{"compound": "Pt₂RhCoAl₄", "space_group": "Cmmm, #65", "method": "r²SCAN", "density of states within about 0.2 eV of the Fermi level [states/eV per atom]": 0.286}
{"compound": "ordered Hf₀.₅Ti₁.₅BiP", "space_group": "P3m1, #156", "method": "SCAN+rVV10", "reflectance at 589 nm [%]": 47.69, "refractive index at 589 nm": 3.385, "extinction coefficient at 589 nm": 2.580, "refractive index at 193 nm": 1.640, "extinction coefficient at 193 nm": 2.260}